Computed values

[r2SCAN+rVV10] Mo₃S₂SeTe₃ (Cm): E_f = -0.6 eV per atom
[HSE06 hybrid DFT] Al₂Au₃ (Pnma), (100) face, 6.0 Å film (remark: doubtful: it includes the strain energy of another functional's geometry): specific surface energy = 1.1 J/m2
[r2SCAN meta-GGA] Hf3ZrSe4H8 (R3m): average volume per atom = 12 Å3/atom
[HSE06+D3] magnesium iodide (P3m1), nanosheet, 1 layer: me* = 0.38 mₑ
[DFT (PBEsol)] ordered Ge₀.₈₇₅Si₀.₁₂₅ (Pm), neutral missing Si atom (v(Si)), 32-atom cell (remark: doubtful): net spin magnetic moment per cell = 0.146 μ_B, highest spin magnetic moment among all atomic sites = 0.018 μ_B
[r2SCAN meta-GGA] ordered Hg₀.₂₅Zn₀.₇₅Se₀.₅Te₀.₅ (R3m), Fe replacing Zn (Fe(Zn)) (site 2 of 3), 1 in 12 (remark: doubtful: the run may have ended in a false, metastable or unconverged electronic or spin state): net spin magnetic moment per cell = 3.97 μ_B
[DFT (PBEsol)] NSc₂ (P6₃mc), (112̄0) face, 8.0 Å film: electron work function = 3.1 eV
[r2SCAN meta-GGA] ordered GaP₀.₆As₀.₄ (Imm2), (100) face, 5.9 Å film: specific surface energy = 0.9 J/m2
[HSE06 hybrid DFT] Hf5Ge3 (P63/mcm), Zr substituting for Hf (15-fold site), 1 in 20: DOS within ~0.4 eV of EF = 0.371 states/eV per atom
[r2SCAN+D3(BJ)] ordered W₀.₂₅Mo₀.₇₅Se₁.₅Te₀.₅ (P6̄m2), P replacing Te (P(Te)), 1 in 6: unit-cell edge length a = 3.343 Å, c = 26.44 Å, average distance from the dopant site to its 3 nearest neighbors = 2.390 Å, volume change per atom = -1.394 %
[WC] LiBa2AgP2 (P-6m2), (11-20) surface, 8.9 Å film: conduction band minimum below the vacuum level = 2.4 eV
[HSE06 hybrid DFT] MoP (P3m1), Mg substituting for Mo, 1 in 18 (remark: doubtful: it includes the strain energy of another functional's geometry): substitution energy E_sub = 1.8 eV
[PET-OMAD-S (machine-learned potential)] AlN₅Sc₂Y₂ (C2/m): average volume per atom = 12 Å3/atom
[DFT (PBEsol)] Ca₂Sb₃Sr₃ (P6₃/mcm), Sc replacing Ca (Sc(Ca)), 1 in 8: substitution energy E_sub = 1.0 eV
[HSE06 hybrid DFT] Ti2NiPtAl10 (I4/mmm): longitudinal wave speed cL in a polycrystal = 6.569 km s⁻¹, transverse sound velocity vt of the polycrystalline aggregate = 3.566 km s⁻¹, elastic-constant Debye temperature TD = 472.5 K
[DFT-LDA] CoRhTaZn (F4̄3m), (110) face, 8.5 Å film: electron work function = 4.6 eV
[DFT (PBEsol)] Fe₄Ge (I4/m), (110) face, 4.4 Å film: DOS within ~0.2 eV of EF = 0.983 states/eV per atom, spin polarisation near the Fermi level = -46.77 %, highest spin magnetic moment among all atomic sites = 2.612 μ_B
[vdW-DF3-opt2] GeIrLa₂, slab cut parallel to the (100) plane, about 11 Å thick (on the ordered crystal's own axes): electron work function = 3.5 eV
[MACE-MPA-0 (machine-learned potential)] Cu2CoSnSe4 (I-42m), Pb substituting for Cu, 1 in 8: substitution energy E_sub = 0.4 eV
[BEEF-vdW] Mo₂NbW (F4̄3m) (remark: doubtful): DOS within ~0.4 eV of EF = 0.523 states/eV per atom
[r2SCAN+D3(BJ)+SOC] BaYSe2F (P4/mmm), La substituting for Y, 1 in 8 (remark: doubtful: it includes the strain energy of another functional's geometry): substitution energy E_sub = 0.5 eV
[DFT (PBEsol)] barytocalcite Ba₀.₅Ca₀.₅CO₃: E_f = -2.4 eV per atom
[HSE06 hybrid DFT] Zr2AuAl2 (C2/m), Ag substituting for Au, 1 in 6: DOS within ~0.4 eV of EF = 0.422 states/eV per atom
[DFT (PBEsol)] SrMgAl3 (I-4m2): DOS within ~0.4 eV of EF = 0.313 states/eV per atom
[DFT-LDA] Ca2SiS4 (Fddd), Ag substituting for Ca, 1 in 8 (remark: doubtful: it includes the strain energy of another functional's geometry): substitution energy E_sub = 5.2 eV
[PET-OMAD-S (machine-learned potential)] In4GaTe4Se (Imm2): B0 = 46 GPa
[PET-OMat-S (machine-learned potential)] CoFeMnV (F4̄3m), neutral missing Co atom (Va(Co)), 32-atom cell, from the pure elements: formation energy = 2.4 eV
[r2SCAN meta-GGA] ordered RbMg₀.₅Cd₀.₅F₃ (Fm3̄m), (110) face, 6.0 Å film: conduction band minimum below the vacuum level = 3.6 eV
[r2SCAN+SOC] C₄MoNb₆Ta (P3m1), neutral N at an interstitial site (Nᵢ), 48-atom cell: DOS within ~0.4 eV of EF = 0.363 states/eV per atom
[DFT (PBEsol)] GaI₅Rb₄ (I4), (110) face, 15.9 Å film: ionization potential = 4.5 eV
[DFT-LDA] FrLiMgTe2 (I-4m2), neutral Li vacancy, 25-atom cell, from the pure elements (remark: doubtful: it includes the strain energy of another functional's geometry): formation energy = 2.9 eV
[DFT (PBEsol)] MgTiAu4 (Cmmm): lowest zone-centre optic mode frequency (negative when imaginary) = 28.68 1/cm